Task: estimate the LDA result for a neutral fluorine vacancy defect in AgF2H (R-3m, #166) (vs. pure elements, 32 atoms/cell) (remark: doubtful: it includes the strain energy of another functional's geometry).
Answer: defect formation energy 4.21 eV

Q: What does PET-OMat-S (machine-learned potential) give for a neutral hydrogen vacancy defect in a sheet of LaHI2 (vs. pure elements, 64 atoms/cell)?
A: The defect formation energy is 0.64 eV.